Computed values

DFT-r2SCAN run on intermetallic Sr2CuAuAl4 (Amm2, orthorhombic) finished: quadrupole asymmetry parameter for copper = 0.22, principal EFG component V_zz at the Au site = -13.2 ×10²¹ V/m², quadrupole asymmetry parameter for gold = 1
DFT-r2SCAN run on intermetallic WRuIr2 (Ama2, orthorhombic) finished: quadrupole asymmetry parameter for tungsten = 0.19
DFT-r2SCAN run on intermetallic Pd4AgAu (P2/c, monoclinic) finished: quadrupole asymmetry parameter for silver = 0.10, principal EFG component V_zz at the Au site = 1.04 ×10²¹ V/m², quadrupole asymmetry parameter for gold = 0.23, magnitude of e²qQ/h at the Au site = 13.7 MHz, highest Au NQR frequency = 6.93 MHz
DFT-r2SCAN run on Cu2HgMnS4 (copper mercury manganese sulfide) (I-42m, tetragonal) finished: quadrupole asymmetry parameter for sulfur = 0.11
DFT-r2SCAN run on intermetallic FeCo2Pt3 (Cmmm, orthorhombic) finished: quadrupole asymmetry parameter for iron = 0.40
DFT-r2SCAN run on PdPt14Cu (Amm2) finished: quadrupole asymmetry parameter for palladium = 0.25
DFT-r2SCAN run on intermetallic MgMnIr2 (P4/mmm, tetragonal) finished: quadrupole asymmetry parameter for iridium = 0.55, magnitude of e²qQ/h at the Ir site = 113 MHz, highest Ir NQR frequency = 59.5 MHz
r2SCAN+U run on AgNiAuO4 (Imma) finished: quadrupole asymmetry parameter for silver = 0.40
DFT-r2SCAN run on intermetallic Ru2AuAl3 (Cmmm, orthorhombic) finished: quadrupole asymmetry parameter for ruthenium = 0.14, principal EFG component V_zz at the Au site = 29.8 ×10²¹ V/m², quadrupole asymmetry parameter for gold = 0.17
DFT-r2SCAN run on intermetallic Zr2Co2Ir (Immm, orthorhombic) finished: quadrupole asymmetry parameter for cobalt = 0.41
DFT-r2SCAN run on intermetallic V6CrPt (Amm2, orthorhombic) finished: quadrupole asymmetry parameter for chromium = 0.04, principal EFG component V_zz at the Pt site = 27.6 ×10²¹ V/m², quadrupole asymmetry parameter for platinum = 0.11
DFT-r2SCAN run on La3PdPt2In3 (P-62m) finished: quadrupole asymmetry parameter for lanthanum = 0.28
DFT-r2SCAN run on intermetallic LaAu6Al3 (P1, triclinic) finished: quadrupole asymmetry parameter for lanthanum = 0.15
DFT-r2SCAN run on intermetallic FeIr2 (C2/m, monoclinic) finished: quadrupole asymmetry parameter for iron = 0.08
DFT-r2SCAN run on intermetallic La2IrAg (Pnma, orthorhombic) finished: quadrupole asymmetry parameter for lanthanum = 0.89, principal EFG component V_zz at the Ir site = 13.1 ×10²¹ V/m², quadrupole asymmetry parameter for iridium = 0.86
DFT-r2SCAN run on Ta3IrAl2C (tantalum iridium aluminum carbide) (Fd-3m, cubic) finished: quadrupole asymmetry parameter for tantalum = 0.33, principal EFG component V_zz at the Ir site = -10.2 ×10²¹ V/m², quadrupole asymmetry parameter for iridium = 0.00
DFT-r2SCAN run on intermetallic AgAu4Ga2 (C2/m, monoclinic) finished: quadrupole asymmetry parameter for silver = 0.24, principal EFG component V_zz at the Au site = -13.8 ×10²¹ V/m², quadrupole asymmetry parameter for gold = 0.38, magnitude of e²qQ/h at the Au site = 183 MHz, highest Au NQR frequency = 93.7 MHz
DFT-r2SCAN run on CaCoPt2Si2 (calcium cobalt platinum silicide) (Cmmm, orthorhombic) finished: quadrupole asymmetry parameter for cobalt = 0.19
DFT-r2SCAN run on intermetallic RhPt6Au (C2/m, monoclinic) finished: quadrupole asymmetry parameter for rhodium = 0.03, principal EFG component V_zz at the Au site = 0.83 ×10²¹ V/m², quadrupole asymmetry parameter for gold = 0.73, magnitude of e²qQ/h at the Au site = 11.0 MHz, highest Au NQR frequency = 5.96 MHz
DFT-r2SCAN run on intermetallic Hf4Ir3Zn (I4/mmm, tetragonal) finished: quadrupole asymmetry parameter for hafnium = 0.05
r2SCAN+rVV10 run on AuTlCl2F2 (C2/c, monoclinic) finished: quadrupole asymmetry parameter for thallium = 0.52, principal EFG component V_zz at the Au site = 9.77 ×10²¹ V/m², quadrupole asymmetry parameter for gold = 0.07, magnitude of e²qQ/h at the Au site = 129 MHz, highest Au NQR frequency = 64.6 MHz
DFT-r2SCAN run on intermetallic Hf4RhIr3 (I4/mmm, tetragonal) finished: quadrupole asymmetry parameter for hafnium = 0.84
DFT-r2SCAN run on intermetallic FeRhIr2 (Pmm2, orthorhombic) finished: quadrupole asymmetry parameter for iron = 0.17, quadrupole asymmetry parameter for rhodium = 0.52
r2SCAN+rVV10 run on CaFeSi (calcium iron silicide) (Cmme, orthorhombic) finished: quadrupole asymmetry parameter for silicon = 0.63
DFT-r2SCAN run on intermetallic Pd4Ag4Au (I4/mmm, tetragonal) finished: quadrupole asymmetry parameter for palladium = 0.15
DFT-r2SCAN run on intermetallic Ca2RuPtSn4 (Amm2, orthorhombic) finished: quadrupole asymmetry parameter for ruthenium = 0.61, principal EFG component V_zz at the Pt site = 7.76 ×10²¹ V/m², quadrupole asymmetry parameter for platinum = 0.75
DFT-r2SCAN run on Ir2RhCo2Ca2B4 (Fmmm, orthorhombic) finished: quadrupole asymmetry parameter for rhodium = 0.30, principal EFG component V_zz at the Ir site = 38.6 ×10²¹ V/m², quadrupole asymmetry parameter for iridium = 0.38
DFT-r2SCAN run on intermetallic VAu8 (I4/mmm, tetragonal) finished: quadrupole asymmetry parameter for vanadium = 0.01
DFT-r2SCAN run on Zn2CuPt2Ti2Mg (P-4m2, tetragonal) finished: quadrupole asymmetry parameter for zinc = 0.06
DFT-r2SCAN run on ScPtGaSi (scandium platinum gallium silicide) (Amm2, orthorhombic) finished: quadrupole asymmetry parameter for silicon = 0.23
r2SCAN+rVV10 run on AuGaTe2 (gold gallium telluride) (Ibam, orthorhombic) finished: quadrupole asymmetry parameter for tellurium = 0.05
DFT-r2SCAN run on La2Pt4In3Ge (lanthanum platinum indium germanide) (P-4m2, tetragonal) finished: quadrupole asymmetry parameter for lanthanum = 0.86